Computed values

formula  symmetry  system  method  remark  result
non-crystalline In-Ga oxide of metal composition In:Ga = 1:5  -  O atom (bonded to 3 Ga; 2.67 Å from the defect) at an O vacancy holding one H (charge -1; as H on metal; the missing O was bonded to 1 In and 2 Ga; nearest metals Ga at 1.4 Å, Ga at 1.6 Å, In at 2.4 Å, Ga at 2.9 Å and Ga at 3.4 Å)  LAK on r2SCAN geometries  such values missed their lab check; a learned potential made the glass; metals trap two of the electrons, and in HSE06 such forms are almost never as stable as charge +1  quadrupole coupling C_Q of ¹⁷O 5.37 MHz
β-Si3N4(0001) with 6.0 NH2 and 6.0 NH per nm²  -  etch step (*N)2(*NH)SiF + HF(g) → (*N)2SiF2···*NH2 (HF adding across the Si-N back bond (to *NH); biaxially strained by -2%), 1.44 nm² cell  transition-state theory on HSE06-D3(BJ)//r2SCAN+rVV10 with a ωB97M-V cluster correction  r2SCAN+rVV10 missed its lab check on barriers; a lower path may exist  log10 of the rate constant of crossing the barrier in s⁻¹ (from the adsorbed state, 25 °C) -14.8; log10 of the rate constant of crossing the barrier in s⁻¹ (from the adsorbed state, 250 °C) -3.0; log10 of the rate constant of crossing the barrier in s⁻¹ (from the adsorbed state, 600 °C) 3.2
HfO2  Pca21  Ti on Hf's site next to interstitial H, charge 0, spin 1/2, about C1 symmetry, nucleus: O with 1 Ti at 2.08 Å and 3 Hf at 2.12 to 2.22 Å, 2.08 Å from the atom with the most spin  HSE06  the electron may be partly the host's own  isotropic ¹⁷O hyperfine coupling a 2.84 MHz; axial ¹⁷O hyperfine coupling b (A∥ = a + 2b) -2.29 MHz; quadrupole coupling eQVzz/h of ¹⁷O -1.09 MHz; field-gradient asymmetry η 0.24; net spin on the atom (in its Voronoi cell) 0.016 electrons; net p spin on the atom (in its PAW sphere) 0.002 electrons
V_Ga near the interface of HfO2 with the (0001) face of GaN  -  GaN (000-1) N-face against HfO2, interface 2, 1.6 Å into GaN, site bonded to 4 N  HSE06  one site in one model; includes a wider rearrangement of the stack; not converged with the cell's size; this method missed its lab check  transition level above valence band of GaN (-1/-3) 2.48 eV; transition level below conduction band of GaN (-1/-3) 0.73 eV; transition level above valence band of amorphous HfO2 (-1/-3) 3.15 eV; transition level below conduction band of amorphous HfO2 (-1/-3) 2.41 eV
a-SiO2 functionalized with OH at 4.1 groups/nm²  -  O atom (in C2H7O3Si; bonded to C and Si) of the adsorbed product of the step O-Si(OMe)3* + H2O → O-Si(OH)(OMe)2* + MeOH (earlier: Si(OMe)4 binds at O-H and loses OMe as MeOH), adsorbed at a surface density of 0.69 × 10¹⁴ per cm²  HSE06 ΔSCF on r2SCAN+rVV10 geometries  its lab check passed, but had no case like this; one small patch, and a learned potential made the glass; the surface is metastable, as it has a lower form; the product may have lower forms  core-level O 1s binding energy (from the vacuum level of the adsorbate-free surface, calibrated to one measured line) 538.01 eV; core-level O 1s binding-energy shift (relative to the substrate's own line) -0.16 eV
hcp Ru (11-24)[1-100] symmetric tilt grain boundary containing Ni  -  one solute per 0.65 nm² of boundary area  PBEsol  the same calculation in r2SCAN missed its lab check  segregation energy from a substitutional site in bulk Ru (negative if bound) (most stable site) -0.41 eV
C  No. 227  germanium-magnesium pair (Ge_C–Mg_C), net spin moment: 1 μB for charge +1, 0 μB for charge 0  r2SCAN  it has rearranged away from the named sites; from an extrapolated curve; such values missed their lab check  relaxation energy (charge +1, from the geometry of charge 0) 0.04 eV; Huang Rhys factor (charge +1, from the geometry of charge 0) 0.50
diamond cubic Si  -  substitutional strontium atom (Sr_Si), charge state +1, 1 unpaired electron, off-center Sr, free-carrier scattering neglected, defect concentration 1×10²⁰ cm⁻³  PBEsol (partly with r2SCAN force constants) + T-matrix and Boltzmann transport  the same calculation in r2SCAN missed its lab check on dopants that give free carriers; leaves out scattering by the defect's spin or reorientation; rough, as its spin state depends on the k-points; rough, as an atom is too loosely held to be harmonic; rough, as it relaxed to another structure than r2SCAN's; that move may be an artifact of one k-point; sensitive to a small gap between the defect's levels  mean phonon-defect scattering rate from the force-constant change alone (1 THz) 32 ns⁻¹; mean phonon-defect scattering rate from the force-constant change alone (1.5 THz) 25 ns⁻¹; mean phonon-defect scattering rate from the force-constant change alone (2 THz) 25 ns⁻¹; mean phonon-defect scattering rate from the force-constant change alone (3 THz) 250 ns⁻¹; mean phonon-defect scattering rate from the force-constant change alone (4 THz) 210 ns⁻¹; mean phonon-defect scattering rate from the force-constant change alone (6 THz) 190 ns⁻¹
Mg-W co-doped h-BN-like GaN (25% Mg, 8.33% W of cation sites), constrained to be planar  -  relaxed lattice parameters and positions (zero stress), one Ga32Mg12W4N48 SQS, no configurational averaging  HSE06 on r2SCAN+rVV10 geometries  not checked against measurements  highest filled level relative to the wurtzite phase's (aligned at the anions) 0.18 eV; lowest empty level relative to the wurtzite phase's (aligned at the anions) -0.43 eV
beta-Ga2O3  C2/m  Mn on Ga's site, octahedral Ga site, neutral, 4 unpaired electrons, 1e20 defects/cm³, averaged over directions  PBEsol (partly with r2SCAN force constants) + T-matrix and Boltzmann transport  the same calculation in r2SCAN missed its lab check; leaves out scattering by the defect's spin or reorientation  lattice thermal conductivity at 300 K (with only the defect's mass change) 16.9 W/(m K); lattice thermal conductivity at 300 K (with only the defect's force-constant change) 16.2 W/(m K)
saddle-point geometry for N migrating into the stepped Ir(211) surface  -  end states: most stable surface site and most stable subsurface site down to 2.15 Å, moving atom: the most weakly adsorbed of 4 N per cell (5.5 nm⁻²), others remain adsorbed  rev-vdW-DF2  -  vibrational frequency of N in the fixed host (lower of two modes across the path) 471 cm⁻¹; vibrational frequency of N in the fixed host (higher of two modes across the path) 762 cm⁻¹
amorphous In-Ga oxide (In:Ga = 3:1)  -  O atom (bonded to 4 Ga at 1.88 to 2.28 Å), defect-free, quenched sample 6  LAK on r2SCAN geometries  such values missed their lab check; a learned potential made the glass  quadrupole coupling C_Q of ¹⁷O 1.28 MHz
non-crystalline In-Zn oxide of metal composition In:Zn = 2:1  -  O atom (neighbours In at 2.08 Å (which has 5 O), In at 2.18 Å (5 O), In at 2.24 Å (6 O), In at 2.53 Å (6 O); 1.98 Å from the defect) at an O vacancy (charge +2; the missing O was bonded to 3 In; nearest metals In at 2.0 Å, In at 2.0 Å, In at 2.2 Å, In at 3.4 Å and In at 3.4 Å)  LAK on r2SCAN geometries  such values missed their lab check; a learned potential made the glass  quadrupole coupling C_Q of ¹⁷O -3.14 MHz; field-gradient asymmetry η 0.60
hafnon (HfSiO4)  -  lanthanum-vacancy pair (La_Hf–V_O), charge -1, atom: Hf with 7 O at 2.07 to 2.26 Å, 2.3 Å from the defect  HSE06 ΔSCF on r2SCAN geometries  such values missed their lab check, which had only other elements; the frozen core may make Hf's shifts 10 to 20% too large  core-level Hf 4f binding-energy shift (relative to the perfect crystal) -0.64 eV
amorphous multicomponent oxide with In, Ga and Zn cations in a mole ratio of 2:1:3  -  O atom (bonded to 2 In and 1 Zn at 1.96 to 2.15 Å), non-defective cell, melt-quench realization 7  LAK on r2SCAN geometries  such values missed their lab check; a learned potential made the glass  quadrupole coupling C_Q of ¹⁷O 3.27 MHz
SiH3CH3* dissociation to SiH2CH3* + H* over Si-precovered, Si-terminated TaSi2(10-12) (11.8 adatoms/nm²)  -  1.53 nm² surface supercell  RPBE//rev-vdW-DF2  not checked against measurements  reaction energy (each species adsorbed separately) -1.24 eV
hydroxylated monoclinic ZrO2(-111), with 4.5 bridging OH per nm²  -  Si atom (bonded to 3 O and C) of intact adsorbed (3-aminopropyl)triethoxysilane, coverage 0.75 per nm²  r2SCAN ΔSCF on r2SCAN+rVV10 geometries  not checked against measurements; a bond of the surface opens  core-level Si 2p3/2 binding-energy shift (relative to Si bonded to 3 O and C in gaseous APTES) 0.25 eV; initial-state part of the Si 2p3/2 shift (relative to Si bonded to 3 O and C in gaseous APTES) 1.06 eV; final-state (screening) part of the Si 2p3/2 shift (relative to Si bonded to 3 O and C in gaseous APTES) -0.81 eV
reaction Zr(MeCp)* → Zr(cyclo[C(CH2)CHCHCHCH])* + H* on Al-terminated D023-ZrAl3(110)  -  -  harmonic transition-state theory on r2SCAN+rVV10//rev-vdW-DF2  the same calculation in rev-vdW-DF2 missed its lab check on barriers; the barrier may be too low, as DFT didn't follow the whole path  log10 of the forward rate constant in s⁻¹ (200 °C) 3.0; log10 of the forward rate constant in s⁻¹ (300 °C) 4.6; log10 of the forward rate constant in s⁻¹ (400 °C) 5.7; log10 of the backward rate constant in s⁻¹ (300 °C, per site at unit coverages) 6.5
Al adatom on the S side of free-standing monolayer Janus 2H-WSSe  -  -  HSE06  a carrier spreads over the cell; such sites, shapes and spins missed their lab check  net spin moment (charge 0) 1 μB; distance from the Al atom to its nearest neighbour, S (charge 0) 2.63 Å; height of the Al atom above the sheet's outer atomic plane (charge 0) 1.81 Å; Bader charge of the Al atom (charge 0) 0.94 e
Pd at the Σ27(115)[1-10] STGB in fcc Cu  -  Cu substitutional site, 0.3 Å off the boundary plane, 1 solute/1.00 nm²  r2SCAN  this method missed its lab check  segregation energy from a substitutional site in bulk Cu (negative if bound) -0.02 eV
SiH2(NEt2)2 adsorbed on bare In0.5Ga0.5As(110)  -  molecular adsorbate, areal density 0.51 nm⁻²  rev-vdW-DF2//r2SCAN+rVV10  the same calculation in r2SCAN+rVV10 missed its lab check; the alloy is an ordered stand-in  adsorption energy (negative if bound) -0.89 eV
Mn-doped InGaZnO4 (R3m, 11.1% of Ga sites substituted, 1.4×10²¹ cm⁻³)  -  crystalline, Ga and Zn in distinct layers, ordered neutral dopants, lattice constants fixed at pristine r2SCAN values, SOC neglected  TASK on r2SCAN geometries  not checked against measurements  shift on doping of the lowest level into which the valence band edge splits (majority spin) -0.127 eV; spectral weight of the lowest level into which the valence band edge splits (majority spin) 16 %; shift on doping of the second-lowest level into which the valence band edge splits (majority spin) 0.092 eV; spectral weight of the second-lowest level into which the valence band edge splits (majority spin) 75 %
cubic Y2O3  Ia-3  Hf on Y's site next to interstitial O, charge -1, C1 symmetry, atom: the defect's O, with 1 Hf, 3 Y and 6 O as neighbours  r2SCAN  -  single-atom (Einstein) wavenumber (stiffest axis, with all other atoms held) 564 cm-1; single-atom (Einstein) wavenumber (middle axis, with all other atoms held) 503 cm-1; single-atom (Einstein) wavenumber (softest axis, with all other atoms held) 421 cm-1
wurtzite GaN  -  zinc-vacancy pair (Zn_Ga–V_Ga), M_tot = 2 μ_B at q = -2, M_tot = 1 μ_B at q = -3, metastable state at q = -3  DD-r2SCAN  the pair isn't bound at some charges  mass-weighted displacement ΔQ between the charge states (-2/-3) 1.70 amu^½ Å; largest displacement of an atom between the charge states (-2/-3) 0.11 Å
non-crystalline In-Zn oxide of metal composition In:Zn = 1:1  -  O atom (bonded to 1 In and 3 Zn; 2.92 Å from the defect) at an O vacancy holding one H (charge -1; as H on metal; the missing O was bonded to 1 In and 3 Zn; nearest metals Zn at 2.2 Å, Zn at 2.2 Å, Zn at 2.2 Å, In at 2.3 Å and Zn at 2.7 Å)  r2SCAN  not checked against measurements; a learned potential made the glass; it may ionize in a larger cell; metals trap two of the electrons, and in HSE06 such forms are almost never as stable as charge +1; without the cell's charged background, about 0.2 eV higher per unit of positive charge; with the core hole its sign may differ  initial-state O 1s binding-energy shift (relative to its element's mean in the defect-free film) -0.05 eV; initial-state O 1s binding-energy shift (relative to the same atom without the defect) 0.24 eV
wurtzite GaN containing 25 at.% chromium relative to total cations  -  zero stress, single Ga36Cr12N48 SQS, lowest-energy unconstrained switching path found, 48 f.u. reversed  HSE06 on r2SCAN+rVV10 geometries  not checked against measurements; a structure has almost no gap, so the k-mesh may be too coarse; an electronic state is unsure  switching barrier 95.9 meV per formula unit
reaction Si3H8* → SiH3SiH2* + SiH3* on Si-terminated CoSi2(111) precovered with 3.4 (EtCp) per nm²  -  1.49 nm² surface supercell  harmonic transition-state theory on optB88-vdW//rev-vdW-DF2  the same calculation in rev-vdW-DF2 missed its lab check on clean surfaces' barriers; the layer has a lower arrangement that the search missed; only an estimate, as no saddle converged  log10 of the forward rate constant in s⁻¹ (200 °C) -18.1; log10 of the forward rate constant in s⁻¹ (300 °C) -12.5; log10 of the forward rate constant in s⁻¹ (400 °C) -8.6; log10 of the reaction probability per collision from the gas (300 °C, if the layer doesn't block it) -23.8
Si–Sb bond cleavage in Si(OH)3–SbH2 (cluster model of Sb-doped Si) by aqueous OH⁻  -  with 3 extra explicit water molecules and 1 M etchant, via an associative route  ωB97M-V/C-PCM//B3LYP-D4  this method missed its lab check  Gibbs energy of the reactant complex relative to the separated reactants (25 °C) -24.1 kJ/mol; Gibbs energy of the first transition state relative to the separated reactants (Si-O forms, 25 °C) 29.4 kJ/mol; Gibbs energy of the first intermediate relative to the separated reactants (adduct, 25 °C) -14.5 kJ/mol; Gibbs energy of the second intermediate relative to the separated reactants (with the bond broken and a new group on the center, 25 °C) -83.9 kJ/mol; Gibbs energy of the third transition state relative to the separated reactants (H transfer, 25 °C) -46.2 kJ/mol; Gibbs energy of the product complex relative to the separated reactants (25 °C) -84.2 kJ/mol
Ge(100)-(2×1), with one Cl on each dimer atom  -  etch step (*Ge)GeCl3 + HF(g) → *GeH + GeCl3F(g) (HF breaking the last Ge-Ge back bond; once the site has reacted with 2 Cl2), 1.28 nm² cell  r2SCAN+rVV10  includes the strain of a crowded layer; may include the relief of strain in an etched pit  length of the new Ge-H bond in the product 1.52 Å
adsorbed SiH2CH3 on Si-terminated Mo3Si(110) carrying 17.7 pre-adsorbed Mo per nm²  -  1.35 nm² surface supercell  rev-vdW-DF2  an adsorbed state may be short-lived  shortest bond from adsorbate Si to surface Mo 2.56 Å; shortest bond from adsorbate H to surface Mo 1.89 Å; C-H bond length within the adsorbate 1.10 Å; C-Si bond length within the adsorbate 1.90 Å; longest Si-H bond length within the adsorbate 1.66 Å
non-crystalline In-Zn oxide of metal composition In:Zn = 5:1  -  hydroxyl's O at interstitial H (charge +1)  r2SCAN ΔSCF  a learned potential made the glass; some sites include a lasting rearrangement of the glass  scatter (1σ) of the core-level O 1s binding-energy shift (over 28 sites) 0.32 eV
an extra Ni atom in borophosphosilicate glass with three B and two P to 14 Si  -  charge 0, mean over cells  DD-PBE0 on r2SCAN geometries  not checked against measurements; the glass is a bond-switching model; an electronic state is unsure  barrier to migrate 10 Å from its lowest site 2.18 eV